Task: estimate the LDA result for TiO2 (anatase, 24 f.u.) with 2 of the Ti sites occupied by Ga and 1 of the O sites vacant (most stable arrangement found, zero stress, space-group symmetry Pm, ideal anatase cell axes ordered a ≤ b, clamped single domain, 0 K) (remark: the same calculation in r2SCAN+rVV10 missed its lab check).
Answer: mean static permittivity 37.6, static permittivity along a 40.9, static permittivity along b 47.6 and static permittivity along c 24.3

Q: What does r²SCAN give for H at an interstitial site in amorphous In-Ga-Zn oxide (In:Ga:Zn = 4:1:1 at. ratio) (174-atom cell, configuration 3, Fermi energy at the conduction band edge, ½H2 reference) (remark: a learned potential made the glass; the activation energy is too high, to judge by measurements)?
A: The lowest formation energy plus long-range migration barrier (charge +1) is -0.19 eV.

Q: What does HSE06//r2SCAN+rVV10 give for the reaction O(surface) + 2 HBr(g) → 2 Br(surface) + H2O(g) on initially bare monoclinic HfO2(-111), after replacing 6.9 O per nm² by 2 Br each (1.31 nm² cell) (remark: not checked against measurements; a rebuilt layer, which a real surface needn't reach)?
A: The mean reaction energy (from zero up to this coverage) is -0.44 eV and the mean reaction energy (from 5.3 per nm² up to this coverage) is 0.33 eV.

Task: estimate the r²SCAN result for bromine interstitial migration in TiAlN2 in I4_1/amd, #141 (ground state Br on a N site with the N kicked out, highest saddle point for 3D migration, Br coordinated by 4 N, 2 Al and 2 Ti, host Al displaced from lattice sites) (remark: rough, from a coarse k-mesh).
Answer: relaxation volume 32.5 Å³

Q: What does harmonic transition-state theory on rev-vdW-DF2 give for the reaction O2* → 2 O* on Rh(211) precovered with 7.5 O per nm² (1.07 nm² cell) (remark: this method missed its lab check on clean surfaces' barriers; an adsorbed state may be short-lived; the layer rearranges into a higher form than its reference, and a lower one may exist; no saddle, as the path falls straight to the products)?
A: The log10 of the forward rate constant in s⁻¹ (200 °C) is 12.1, the log10 of the forward rate constant in s⁻¹ (300 °C) is 12.1 and the log10 of the forward rate constant in s⁻¹ (400 °C) is 12.2.

Task: estimate the LDA result for N-doped antipolar Pbca ZrO2 (3.12% of anion sites) with charge-compensating vacancies on 1.56% of the O sites (sharing the in-plane lattice of the polar phase's (001) film at 0% biaxial strain, in the orientation where its own energy is lowest, Zr32O61N2 computational cell) (remark: not checked against measurements).
Answer: shortest edge of the pseudocubic cell 5.020 Å, middle edge of the pseudocubic cell 5.042 Å and longest edge of the pseudocubic cell 5.208 Å

Task: estimate the r²SCAN result for Ti substituting on the Mo site at the (211) twin interface in C11b-type MoSi2 (solute on the Mo site 1.6 Å away from the interface plane, boundary area of 0.85 nm² per solute atom) (remark: not checked against measurements).
Answer: segregation energy from a substitutional site in bulk MoSi2 (negative if bound) -0.31 eV

Q: What does RPBE//rev-vdW-DF2 give for the elementary step Mo(CH2CHCH2)4* + O* ⟶ Mo(CH2CHCH2)3* + CH2CH(CH2)O* on O-precovered Mo(110) at 9.1 O per nm² (simulation cell of 1.75 nm² in the surface plane) (remark: the barrier may be far too high, as the path may not begin at the reactant's lowest pose; the path's real top is probably higher; only an estimate, as no saddle converged)?
A: The activation barrier from the separately adsorbed reactants is 3.20 eV.

Q: What does r2SCAN+rVV10 give for the (010) face of orthorhombic NiSi (Pnma, b shortest), initially bare, with nitrogen adsorbed at an areal density of 7.1 atoms nm⁻² (lateral cell area of 1.13 nm²) (remark: a rebuilt layer, which a real surface needn't reach; the starting surface has a lower form)?
A: The mean Bader charge before the modification (surface Si bonded to 2 N of the added atoms) is 0.29 e, the mean Bader charge after the modification (surface Si bonded to 2 N of the added atoms) is 1.98 e, the mean length of the intact back bonds to Ni, Si before the modification (surface Si bonded to 2 N of the added atoms) is 2.334 Å and the mean length of the intact back bonds to Ni, Si after the modification (surface Si bonded to 2 N of the added atoms) is 2.444 Å.

Q: What does LAK on r2SCAN geometries give for an O atom (bonded to 1 In and 3 Zn; 1.96 Å from the defect) at interstitial H (charge +1; as a hydroxyl; nearest metals Zn at 2.3 Å, Zn at 2.5 Å, Zn at 2.5 Å, Zn at 2.5 Å and In at 2.6 Å) in amorphous In-Zn mixed oxide with a molar In-to-Zn ratio of 1:3 (remark: such values missed their lab check; a learned potential made the glass)?
A: The quadrupole coupling C_Q of ¹⁷O is 0.99 MHz.

Q: What does r²SCAN give for hydrogen interstitial near the heterointerface of an amorphous La2O3 film on amorphous SiO2 (on the a-SiO2 side, 3.5 Å from interface 2, bonds: 1 O at charge +1, 1 Si at charge -1) (remark: one site in one model; one charge is only metastable; not converged with the cell's size; its depth differs with its charge; the same calculation in HSE06 missed its lab check)?
A: The transition level above valence band of amorphous La2O3 (+1/0) is 4.46 eV.

Q: What does transition-state theory on HSE06-D3(BJ)//r2SCAN+rVV10 give for the etch step Cl2(g) → Cl (on a further Si) + Cl (on a further Si), with the surface's Si-Si and Si-Si parted, and Si-F formed (the first reaction of Cl2 near the Si-Si back bond of (*Si)SiF3; once the site has reacted with 2 F2) on (111)-oriented silicon in which every top surface atom carries one F atom (periodic slab with a lateral area of 1.15 nm²) (remark: r2SCAN+rVV10 missed its lab check on barriers; an adsorbed atom starts beneath the surface; another bond may react more easily)?
A: The log10 of the rate of crossing the barrier in s⁻¹ (from the gas at 1 Torr, per free site, 25 °C) is -21.3, the log10 of the rate of crossing the barrier in s⁻¹ (from the gas at 1 Torr, per free site, 250 °C) is -11.2, the log10 of the rate of crossing the barrier in s⁻¹ (from the gas at 1 Torr, per free site, 600 °C) is -5.7, the log10 of the rate constant of crossing the barrier in s⁻¹ (from the adsorbed state, 25 °C) is -14.5 and the log10 of the rate constant of crossing the barrier in s⁻¹ (from the adsorbed state, 250 °C) is -3.4.